Calculated properties

compound	space group	system	functional	remark	result
β-Ga2O3	C2/m	Al on Ga's site next to Ti on Ga's site, charge 0, spin 1/2, on the Ga site with 6 O at a mean 2.00 Å and the Ga site with 6 O at a mean 2.00 Å, about C1 symmetry, nucleus: Ti with 6 O at 1.96 to 2.15 Å, part of the defect and with the most spin	HSE06	not checked against measurements	quadrupole coupling eQVzz/h of ⁴⁷Ti 35.8 MHz; field-gradient asymmetry η 0.36
TiN thermal ALD with alternating Ti(C6H6)2 and NH3 pulses, Ti(C6H6)2 first, on TiN(100) with mixed N–Ti termination	-	doses: 10 Pa for 2 s then 100 Pa for 10 s, with 5 s purges	a mean-field microkinetic model on rev-vdW-DF2 (worse than guessing on published processes)	this model missed its lab check; the model lacks some of a nitride's states, so a lack of growth may be false; growth from the precursor alone may be false; the model has no sink for the precursor's carbon, so any that stays limits growth; no sign that the precursor is stable; the precursor may go on decomposing, so the real window may end far lower	highest temperature of the ALD window (scanned from 50 to 400 °C) 400 °C
reaction Ir(hfac)(CO)2* → Ir(hfac)(CO)* + CO* on Ir(111) precovered with 5.6 CO per nm²	-	1.61 nm² cell, hfac: hexafluoroacetylacetonate	harmonic transition-state theory on rev-vdW-DF2	this method missed its lab check on clean surfaces' barriers; may be too fast, as any rise to the separated fragments isn't counted	log10 of the forward rate constant in s⁻¹ (200 °C) 10.4; log10 of the forward rate constant in s⁻¹ (300 °C) 10.8; log10 of the forward rate constant in s⁻¹ (400 °C) 11.1; log10 of the reaction probability per collision from the gas (300 °C, if the layer doesn't block it) 0.0
hydroxylated monoclinic ZrO2(-111), with 4.5 bridging OH per nm²	-	C atom (bonded to 3 H and Ga; C-Ga 2.00 Å; one of 2 alike) of intact adsorbed GaMe3, coverage 0.75 per nm²	PBEsol ΔSCF on r2SCAN+rVV10 geometries	its lab check passed, but had no case like this; a bond of the surface opens	core-level C 1s binding energy (from the vacuum level of the adsorbate-free surface, calibrated to one measured line) 287.90 eV
amorphous In-Ga oxide (In:Ga = 1:1)	-	O atom (neighbours Ga at 1.97 Å (which has 5 O), In at 2.08 Å (5 O), In at 2.14 Å (5 O), In at 2.33 Å (7 O); 3.69 Å from the defect) at interstitial H (charge -1; as H on metal; nearest metals Ga at 1.8 Å, In at 1.9 Å, In at 3.0 Å, In at 3.6 Å and In at 3.7 Å)	HSE06 on r2SCAN geometries	such values missed their lab check; a learned potential made the glass; usually not the lowest form at this charge; includes a lasting rearrangement of the glass	quadrupole coupling C_Q of ¹⁷O 2.91 MHz; field-gradient asymmetry η 0.63
CaF2(111) surface	-	reaction Ca* + 2 F* + H2(g) → Ca vacancy + CaHF(g) + HF(g) at a top Ca atom (originally bonded to 7 F), 1.52 nm² slab cell	RPBE//r2SCAN+rVV10	r2SCAN+rVV10 missed its lab check on which materials etch	overall reaction energy per atom removed 6.90 eV
C-type Dy2O3	-	copper dopant on a dysprosium site, lattice site of multiplicity 8 and Wyckoff letter a, bonded to 6 O, bond lengths averaging 2.28 Å	HSE06	this method missed its lab check	lowest stable charge -2 e
tetragonal ZrSiO4	I4_1/amd, no. 141	hydrogen at an interstitial site, net magnetization 0 μB (q = +1), 1 μB (q = 0)	DD-r2SCAN	one charge is never the lowest (negative U); such values missed their lab check	relaxation energy (charge +1, from the geometry of charge 0) 0.97 eV; Huang Rhys factor (charge +1, from the geometry of charge 0) 16; effective phonon energy (charge +1, along the +1/0 configuration coordinate) 54 meV; relaxation energy (charge 0, from the geometry of charge +1) 0.92 eV; Huang Rhys factor (charge 0, from the geometry of charge +1) 15; effective phonon energy (charge 0, along the +1/0 configuration coordinate) 52 meV
Cu substituting for Al at the coincidence interface of RuAl(110) with Ti(0001)	-	one solute atom per 1.26 nm², matched at 10:18 surface cells, rotated by 5.3°, Ti strained by -2.2% and -4.2%	RPBE	the same calculation in r2SCAN missed its lab check; an idealized interface, with no sites tried inside the Ti; a lower structure may exist; a lower, rearranged form isn't counted; the conductor would break within itself first	Rice-Wang change in the work of separation per solute atom (negative if embrittling) (solute on the Ti fracture surface) 1.39 eV
the transition state of the gas-phase protolysis IrCl3 + (CH3)3CNH2 → Ir((CH3)3CNH)Cl2 + HCl	-	triplet path	ωB97X-D3(BJ)	-	Ir-Cl distance (breaking bond) 2.53 Å; Ir-Cl Mayer bond order (breaking bond) 0.38; H-N distance (breaking bond) 1.86 Å; H-N Mayer bond order (breaking bond) 0.09; Ir-N distance (forming bond) 1.93 Å; Ir-N Mayer bond order (forming bond) 1.01
ZnO	-	cobalt dopant on a zinc site, charge state +1, 4 unpaired electrons, free-carrier scattering neglected, defect concentration 1 × 10²⁰ cm⁻³	r2SCAN + T-matrix and Boltzmann transport	this method missed its lab check on dopants that give free carriers; the defect's scattering is probably a little low; leaves out scattering by the defect's spin or reorientation; the change in the bonds probably reaches beyond the atoms calculated; the longest shear waves are probably too slow	mean phonon-defect scattering rate from the force-constant change alone (0.5 THz) 0.0077 ns⁻¹; mean phonon-defect scattering rate from the force-constant change alone (1 THz) 0.097 ns⁻¹
Si	-	bismuth substitutional next to a gold substitutional, charge +1, spin 3/2, about C3v symmetry, nucleus: Si with 4 Si at 2.34 to 2.36 Å, 6.4 Å from the atom with the most spin, mean of 3 alike	HSE06	the ground state is unsure; the isotropic part lacks core polarization	principal ²⁹Si hyperfine value (smallest in size) -0.70 MHz; principal ²⁹Si hyperfine value (middle in size) -0.77 MHz; principal ²⁹Si hyperfine value (largest in size) -4.60 MHz
Ni3Sn4	C2/m	Ni3Sn4-type structure, axes b < c < a, β = 105°, in tension along [100], other stresses relaxed	r2SCAN	-	volume change (at 13.1% tensile strain) 6.9 %; volume change (at 13.8% tensile strain) 7.1 %; volume change (at 14.1% tensile strain) 7.1 %; volume change (at 14.4% tensile strain) 6.3 %; volume change (at 15% tensile strain) 6.3 %
amorphous gallium zinc oxide with an atomic Ga:Zn ratio of 5:1	-	Ga atom (bonded to 5 O; 2.39 Å from the defect) at interstitial H (charge +1; as a hydroxyl; nearest metals Ga at 2.3 Å, Ga at 2.4 Å, Ga at 2.6 Å, Zn at 2.6 Å and Ga at 3.1 Å)	r2SCAN	not checked against measurements; a learned potential made the glass; without the cell's charged background, about 0.2 eV higher per unit of positive charge; with the core hole its sign may differ	initial-state Ga 1s binding-energy shift (relative to its element's mean in the defect-free film) 0.58 eV; initial-state Ga 1s binding-energy shift (relative to the same atom without the defect) 0.19 eV
(010)-oriented monoclinic HfO2 between two (001)-oriented TiN electrodes with O added at an areal density of 7.5 nm⁻²	-	O atom (bonded to 2 Ti at 1.92 to 2.11 Å and 1 Hf at 2.07 Å; 2.9 Å from the defect's centre; 1.8 Å into the monoclinic HfO2(010) from the electrode's outer plane) at N on O's site (1.5 Å into the monoclinic HfO2(010) from the electrode's outer plane) in a stack	LAK ΔSCF on r2SCAN geometries	atoms' shifts narrowly missed their lab check; one small model of the interface; includes a wider rearrangement of the stack; the oxide's binding energies are probably too high	core-level O 1s binding energy (from the Fermi level, calibrated to one measured line) 529.40 eV
HfO2	Pca21	N on O's site next to Si on Hf's site, charge -1, at a 4-fold site of O, C1 symmetry, local vibrational mode: the 2nd highest of 3, mainly a stretch of O-Si	PBEsol at r2SCAN's lattice	its lab check passed, but had no case like this; the structure may be metastable in r2SCAN	harmonic wavenumber 814 cm-1